Fe2Co in P4/mmm by r2SCAN -> net spin moment 2.45 Bohr magnetons per atom
BiSc2F3 in P4/nmm by r2SCAN+rVV10 (remark: the magnetic order is undecided) -> net spin moment 0.00 Bohr magnetons per atom